Simulation summary

Ta3VMn4 (P4/mmm) / r²SCAN / nearest-neighbour bond length d(V–Mn): 2.59 Å / nearest-neighbour bond length d(Ta–Mn): 2.62 Å